SrBi2O4 (#166), free-standing 2D crystal, 2 monolayers; LAK; ionisation energy: 4.57 eV
(100)-oriented NaPSe3 surface (#2), 5.9 Å thick layer; GGA-PBEsol; ionisation energy: 5.46 eV